First-principles data

GGA-PBEsol run on barium indium germanide (Ba3In2Ge4) [C2/m, monoclinic] finished: volume = 28 Å³/atom
r²SCAN run on AgInSSe [I212121, orthorhombic] finished: lattice constant a = 5.932 Å, lattice constant b = 6.097 Å, lattice constant c = 11.60 Å
HSE run on In3N2P [Cmc21, orthorhombic], Cd dopant on an In site (Cd_In) (site 3 of 3), sublattice concentration 1/12 (remark: doubtful: it includes the strain energy of another functional's geometry) finished: substitution energy = 1.3 eV
optB88-vdW run on SiO2 [P6322, hexagonal], Li dopant on a Si site (Li_Si), sublattice concentration 1/12 finished: net spin moment of the cell = 3 μB, largest spin moment on one atom = 0.583 μB
LDA run on Zr6MnSn2 intermetallic [P-62m, hexagonal] finished: formation energy = -0.4 eV/atom
GGA-PBEsol run on Mg2ZrRh intermetallic [P4mm, tetragonal] finished: density of states within about 0.2 eV of the Fermi level = 0.846 states/eV per atom, mean Fermi velocity = 2.356 10⁵ m/s, shear modulus (Hill average) = 34.62 GPa, Young's modulus (Hill average) = 88.71 GPa, elastic constant C11 = 112.5 GPa, elastic constant C12 = 36.21 GPa
HSE run on Fr2AsCl5 [I4mm, tetragonal], S dopant on a Cl site (S_Cl) (site 2 of 2), sublattice concentration 1/20 finished: calculated widest gap near the Fermi level = 2.457 eV, calculated gap between filled and empty levels = 1.338 eV, net spin moment of the cell = 1 μB, largest spin moment on one atom = 0.218 μB
LDA run on Mo4S5Se2Te [Pm], sheet, 1 layer (remark: doubtful) finished: ionization energy = 5.4 eV
HSE run on magnesium chromium sulfide (Mg6CrS8) [Fm-3m, cubic], neutral S vacancy defect (Vac_S) (6-fold site), 30-atom cell, μ_i = μ_i(pure element) (remark: doubtful: it includes the strain energy of another functional's geometry) finished: formation energy = 0.1 eV
vdW-DF run on cobalt titanium sulfide (CoTi2S4) [C2/m, monoclinic], (010) surface plane, t_film = 6.6 Å (remark: doubtful: it includes the strain energy of another functional's geometry) finished: surface energy = 0.8 J/m2
r²SCAN run on InGaAsSb [P-4m2, tetragonal], P dopant on an As site (P_As) (next to 4 Ga), sublattice concentration 1/8 finished: substitution energy = 0.1 eV
r2SCAN+rVV10 run on RhCo3 intermetallic [P63/mmc, hexagonal], neutral C at an interstitial site (C_i), 24 atoms per supercell finished: density of states within about 0.4 eV of the Fermi level = 0.765 states/eV per atom, spin polarisation near the Fermi level = -58.57 %, largest spin moment on one atom = 2.028 μB
r2SCAN+rVV10 run on Ge2Sb4STe7 [Pm, monoclinic] finished: mean spacing of the layers = 13.85 Å
GGA-PBEsol run on Nb2Co3Sn intermetallic [P63/mmc, hexagonal] finished: formation energy = -0.1 eV/atom
HSE run on Ca2PdCuAl4 intermetallic [Amm2, orthorhombic], (010) surface plane, t_film = 6.2 Å finished: calculated band gap = 0.0 eV
MS1 run on Hf2PtS3Se3 [Cm, monoclinic], sheet, N = 2 layers finished: calculated band gap = 1.1 eV